Q: What does RPBE ΔSCF on r2SCAN+rVV10 geometries give for an I atom (bonded to C, and to 2 Cu of the surface) of intact adsorbed EtI on clean Cu(111) (adsorption density 1.14 nm⁻²) (remark: not checked against measurements)?
A: The core-level I 3d5/2 binding-energy shift (relative to I bonded to C in gaseous EtI, after adding the adsorbate-free surface's work function) is -1.29 eV.